{"formula": "Hf2CSe", "sg": "P63/mmc", "xc": "r²SCAN+rVV10", "ΔEf [eV/atom]": -1.35}
{"formula": "GaGdGe2Zn", "sg": "P3m1", "xc": "DFT-r2SCAN", "ΔEf [eV/atom]": -0.46}
{"formula": "LiSbSe2", "sg": "I41/amd", "xc": "r²SCAN+rVV10", "ΔEf [eV/atom]": -0.72}
{"formula": "BeIrSr", "sg": "P4/nmm", "xc": "r²SCAN+rVV10", "ΔEf [eV/atom]": -0.42}
{"formula": "O3Pb2Rb2", "sg": "I213", "xc": "r²SCAN+rVV10", "ΔEf [eV/atom]": -1.42}
{"formula": "DyIr6B4", "sg": "P6/mmm", "xc": "DFT-r2SCAN", "ΔEf [eV/atom]": -0.54}
{"formula": "Ca7N9V3", "sg": "P21/m", "xc": "DFT-r2SCAN", "ΔEf [eV/atom]": -1.33}
{"formula": "Ca2FN", "sg": "R-3m", "xc": "DFT-r2SCAN", "ΔEf [eV/atom]": -2.26}
{"formula": "GePb3Te4", "sg": "P4/mmm", "xc": "r²SCAN+rVV10", "ΔEf [eV/atom]": -0.33}
{"formula": "Rb2CdSnTe4", "sg": "I-42m", "xc": "r²SCAN+rVV10", "ΔEf [eV/atom]": -0.80}
{"formula": "AgSbTe2", "sg": "R-3m", "xc": "r²SCAN+rVV10", "ΔEf [eV/atom]": -0.10, "expt.": "AgSbTe2 (Fm-3m): formation enthalpy = -44.5 kJ/mol (298 K, EMF)"}
{"formula": "Mn6Sn6Zr", "sg": "P6/mmm", "xc": "DFT-r2SCAN", "ΔEf [eV/atom]": -0.14}
{"formula": "Li2CuP", "sg": "P63/mmc", "xc": "optB86b-vdW", "ΔEf [eV/atom]": -0.58}
{"formula": "CLa2Ni2Si2", "sg": "C2/m", "xc": "DFT-r2SCAN", "ΔEf [eV/atom]": -0.58}
{"formula": "HgCd2Se2S", "sg": "Cmc21", "xc": "r²SCAN+rVV10", "ΔEf [eV/atom]": -0.56}
{"formula": "Hf5N4OZr", "sg": "Cm", "xc": "DFT-r2SCAN", "ΔEf [eV/atom]": -1.84}
{"formula": "GdIn5Ru", "sg": "P4/mmm", "xc": "r²SCAN+rVV10", "ΔEf [eV/atom]": -0.40}
{"formula": "HfMg2O4", "sg": "P4122", "xc": "DFT-HSE06", "ΔEf [eV/atom]": -3.12}
{"formula": "Na2UW2O10", "sg": "P-1", "xc": "DFT-r2SCAN", "ΔEf [eV/atom]": -2.61}
{"formula": "C2HfZr2", "sg": "Fddd", "xc": "DFT-r2SCAN", "ΔEf [eV/atom]": -0.90}
{"formula": "Ti4ZnN2", "sg": "R-3m", "xc": "DFT-r2SCAN", "ΔEf [eV/atom]": -1.26}
{"formula": "O40SbSc15Sr16", "sg": "Cm", "xc": "DFT-r2SCAN", "ΔEf [eV/atom]": -3.33}
{"formula": "Cu2HgSiTe4", "sg": "I-4", "xc": "r²SCAN+rVV10", "ΔEf [eV/atom]": -0.11}
{"formula": "Ca3N3Ta", "sg": "Cmcm", "xc": "DFT-r2SCAN", "ΔEf [eV/atom]": -1.25}
{"formula": "NbMn2Ni9", "sg": "P4/mmm", "xc": "DFT-r2SCAN", "ΔEf [eV/atom]": -0.19}
{"formula": "ScHfRh2", "sg": "Fm-3m", "xc": "DFT-r2SCAN", "ΔEf [eV/atom]": -0.99}
{"formula": "S12Sn5Ti3", "sg": "Pm", "xc": "r²SCAN+rVV10", "ΔEf [eV/atom]": -0.96}
{"formula": "AgAlSTe", "sg": "Cc", "xc": "r²SCAN+rVV10", "ΔEf [eV/atom]": -0.62}
{"formula": "BeGe7In16Te32", "sg": "I-4", "xc": "DFT-PBEsol", "ΔEf [eV/atom]": -0.14}
{"formula": "pyrochlore Y2Ge2O7", "sg": "Fd-3m", "xc": "DFT-r2SCAN", "ΔEf [eV/atom]": -2.85}
{"formula": "NdPd2Si", "sg": "Pnma", "xc": "DFT-r2SCAN", "ΔEf [eV/atom]": -0.95}
{"formula": "InOTi3", "sg": "Cmcm", "case": "spin-paired calculation", "xc": "DFT-r2SCAN", "ΔEf [eV/atom]": -1.27}